DFT results

Crystal & Space group & Theory & Remark & Result \\
\hline
K3RbMgAs2 & R3m & MN15-L & - & calculated energy band gap 0.33 eV \\
tetragonal RuHf₂ & P4/mmm & SevenNet-l3i5 (machine-learned potential) & - & formation energy from the elements -0.52 eV/atom \\
orthorhombic TaSb₂ & Immm & LDA & doubtful: it includes the strain energy of another functional's geometry & formation energy from the elements 0.56 eV/atom \\
monoclinic In₃MgSr₂ & Cm & HSE & doubtful: it includes the strain energy of another functional's geometry & formation energy from the elements -0.45 eV/atom \\
monoclinic Al₃GaN₃Sb & Cm & r2SCAN+SOC & - & V/N 15.8 Å^3/atom \\
monoclinic InPt₂F₈ & C2/m & HSE & - & calculated energy band gap 0.00 eV \\
monoclinic ordered Sn₀.₇₅Ge₀.₂₅Se & Cm & rVV10 & doubtful & electron effective mass m* 0.41 m0 \\
hexagonal GaRhMg & P6̄2m & HSE & - & calculated energy band gap 0.00 eV \\